Simulation summary

formula	space group	system	method	remark	result
TaMoS3Te	P3m1, No. 156	(0001)-plane biaxial strain: +2%	r2SCAN+D3(BJ)	-	volume 21.0 Å^3/atom
LaRu2Si2N	I4/mmm, No. 139	-	r2SCAN+SOC	-	DOS within ~0.2 eV of EF 0.238 states/eV per atom
VO2At	Cmcm, No. 63	-	r2SCAN+D3(BJ)	-	volume 20.1 Å^3/atom
AuIn3P2Te2	P-4m2, No. 115	-	GAM	without LO-TO splitting	highest Γ-point phonon frequency 281 cm^-1